At the HSE level, Mo₂ZrHfSi₂ (Cm) (using the HfZrTa₂Si₂ cell parameters) shows a calculated electronic band gap of 0.00 eV.